Formula; Symmetry; Theory; Remark; Result
NbRhPb; F-43m; RPA@r2SCAN; -; enthalpy of formation -0.2 eV per atom
Ag1 Ca2 P2 Pd1; P-6m2, No. 187; PBEsol; -; bulk resistivity at room temperature 17 μΩ-cm
InGaSbAs; P3m1; PBEsol; without LO-TO splitting; highest Γ-point phonon frequency 245 cm⁻¹
Cu2 Lu1; Fd-3m, No. 227; PBEsol; -; lowest q = 0 optical phonon frequency ν_opt (minus sign if imaginary) 100.9 cm⁻¹